r2SCAN meta-GGA predicts that CePt3 (No. 221) has a modulus of rigidity (G) of 69.2 GPa, a Young's modulus E of 185 GPa, a ν of 0.34, a mass density of 16.9 g cm⁻³, a bulk modulus −V(∂P/∂V) of 188 GPa and a universal anisotropy of 0.00.
r2SCAN meta-GGA predicts that GaGe3Ir4La2 (No. 115) has a modulus of rigidity (G) of 48.4 GPa, a Young's modulus E of 132 GPa, a ν of 0.36, a mass density of 11.8 g cm⁻³, a bulk modulus −V(∂P/∂V) of 159 GPa and a universal anisotropy of 0.29.
r2SCAN meta-GGA gives Al3Au2IrZr3 (No. 189) a modulus of rigidity (G) of 74.2 GPa, a Young's modulus E of 192 GPa, a ν of 0.29, a mass density of 9.57 g cm⁻³, a bulk modulus −V(∂P/∂V) of 153 GPa and a universal anisotropy of 0.34.
r²SCAN+rVV10 predicts that CrFeTe4 (No. 10) has a modulus of rigidity (G) of 13.0 GPa, a Young's modulus E of 35.0 GPa, a ν of 0.34, a mass density of 6.71 g cm⁻³, a bulk modulus −V(∂P/∂V) of 34.6 GPa and a universal anisotropy of 3.6.
r2SCAN meta-GGA gives Ir3Rh2 (No. 139) a modulus of rigidity (G) of 207 GPa, a Young's modulus E of 516 GPa, a ν of 0.25, a mass density of 18.6 g cm⁻³, a bulk modulus −V(∂P/∂V) of 340 GPa and a universal anisotropy of 0.19.
Experimentally, Nb2O7Sr2 (Cmc21) has a density of 5.206 g/cm³ (from XRD lattice parameters). r2SCAN meta-GGA gives Nb2O7Sr2 (No. 12) a modulus of rigidity (G) of 21.9 GPa, a Young's modulus E of 60.2 GPa, a ν of 0.38, a mass density of 4.00 g cm⁻³, a bulk modulus −V(∂P/∂V) of 80.1 GPa and a universal anisotropy of 2.1.
r²SCAN+rVV10 predicts that Te4VZr2 (No. 12) has a modulus of rigidity (G) of 39.0 GPa, a Young's modulus E of 95.3 GPa, a ν of 0.22, a mass density of 6.75 g cm⁻³, a bulk modulus −V(∂P/∂V) of 57.3 GPa and a universal anisotropy of 0.69.
r2SCAN meta-GGA gives Al2Ni6Y3 (No. 229) a modulus of rigidity (G) of 56.6 GPa, a Young's modulus E of 145 GPa, a ν of 0.28, a mass density of 6.38 g cm⁻³, a bulk modulus −V(∂P/∂V) of 110 GPa and a universal anisotropy of 0.35.
When AlCuTe2 (chalcopyrite, I-42d) is measured, the density is 5.5 g/cm³. r²SCAN+rVV10 gives AlCuTe2 (No. 6) a modulus of rigidity (G) of 8.6 GPa, a Young's modulus E of 23.1 GPa, a ν of 0.34, a mass density of 5.45 g cm⁻³, a bulk modulus −V(∂P/∂V) of 20.2 GPa and a universal anisotropy of 28.
r2SCAN meta-GGA predicts that Al4PtZn (No. 141) has a modulus of rigidity (G) of 50.9 GPa, a Young's modulus E of 132 GPa, a ν of 0.30, a mass density of 5.94 g cm⁻³, a bulk modulus −V(∂P/∂V) of 108 GPa and a universal anisotropy of 0.34.
r2SCAN meta-GGA gives TiNiSi-type AlPdTb a modulus of rigidity (G) of 34.3 GPa, a Young's modulus E of 92.8 GPa, a ν of 0.35, a mass density of 8.16 g cm⁻³, a bulk modulus −V(∂P/∂V) of 103 GPa and a universal anisotropy of 0.63.
r²SCAN+U gives Ag3F6Mn (No. 14) a modulus of rigidity (G) of 10.0 GPa, a Young's modulus E of 28.5 GPa, a ν of 0.42, a mass density of 5.91 g cm⁻³, a bulk modulus −V(∂P/∂V) of 53.6 GPa and a universal anisotropy of 1.6.
r2SCAN meta-GGA gives FeSn2Y (No. 2) a modulus of rigidity (G) of 21.4 GPa, a Young's modulus E of 57.7 GPa, a ν of 0.35, a mass density of 6.78 g cm⁻³, a bulk modulus −V(∂P/∂V) of 58.8 GPa and a universal anisotropy of 3.0.
r2SCAN meta-GGA gives S7ScY4 (No. 8) a modulus of rigidity (G) of 42.7 GPa, a Young's modulus E of 109 GPa, a ν of 0.28, a mass density of 3.92 g cm⁻³, a bulk modulus −V(∂P/∂V) of 83.6 GPa and a universal anisotropy of 0.34.
r2SCAN meta-GGA gives TeTi2Zr (No. 63) a modulus of rigidity (G) of 56.2 GPa, a Young's modulus E of 146 GPa, a ν of 0.30, a mass density of 6.56 g cm⁻³, a bulk modulus −V(∂P/∂V) of 120 GPa and a universal anisotropy of 0.31.
r2SCAN meta-GGA gives Ca3CuIrO6 (No. 15) a modulus of rigidity (G) of 52.4 GPa, a Young's modulus E of 137 GPa, a ν of 0.31, a mass density of 5.81 g cm⁻³, a bulk modulus −V(∂P/∂V) of 118 GPa and a universal anisotropy of 0.38.